Task: estimate the r2SCAN+rVV10 result for CsEuS2 (space group P63/mmc).
Answer: shear modulus 21.4 GPa, Young's modulus 54.5 GPa, Poisson coefficient 0.27, density 4.79 g/cm³, hydrostatic bulk modulus 39.7 GPa and AU 0.02

Task: estimate the r2SCAN result for Co₄PdPt₅ (space group P4/mmm, #123).
Answer: shear modulus 92.4 GPa, Young's modulus 245 GPa, Poisson coefficient 0.32, density 16 g/cm³, hydrostatic bulk modulus 229 GPa and AU 1.5

Task: estimate the r2SCAN result for Li₂AgBi (space group F-43m, #216).
Answer: shear modulus 17.7 GPa, Young's modulus 46.8 GPa, Poisson coefficient 0.32, density 7.01 g/cm³, hydrostatic bulk modulus 44.2 GPa and AU 9.8

Q: What does r2SCAN give for AgIrF₆ (space group R-3, #148)?
A: The shear modulus is 7.8 GPa, the Young's modulus is 20.7 GPa, the Poisson coefficient is 0.33, the density is 5.92 g/cm³, the hydrostatic bulk modulus is 19.8 GPa and the AU is 5.0.

Q: What does r2SCAN+U give for CoMn2SiO4 (space group Cm)?
A: The shear modulus is 29.5 GPa, the Young's modulus is 81.0 GPa, the Poisson coefficient is 0.37, the density is 4.43 g/cm³, the hydrostatic bulk modulus is 101 GPa and the AU is 1.8.

Task: estimate the r2SCAN result for Ac₂O₂Se (space group P-3m1, #164).
Answer: shear modulus 45.8 GPa, Young's modulus 117 GPa, Poisson coefficient 0.28, density 8.10 g/cm³, hydrostatic bulk modulus 88.5 GPa and AU 0.22

Task: estimate the r2SCAN result for Sr₂ScPd₄Ga₃ (space group P-4m2, #115).
Answer: shear modulus 21.0 GPa, Young's modulus 57.8 GPa, Poisson coefficient 0.38, density 6.90 g/cm³, hydrostatic bulk modulus 78.3 GPa and AU 0.61

Q: What does r2SCAN give for BaRh₂SnAs (space group I4mm, #107)?
A: The shear modulus is 35.7 GPa, the Young's modulus is 91.0 GPa, the Poisson coefficient is 0.28, the density is 7.61 g/cm³, the hydrostatic bulk modulus is 64.1 GPa and the AU is 0.81.